r²SCAN gives LaNiGa2 in C2/m a K_0 of 90 GPa.
r2SCANh gives BiTiTaO6 in Pna21 an average volume per atom of 12.2 Å3/atom.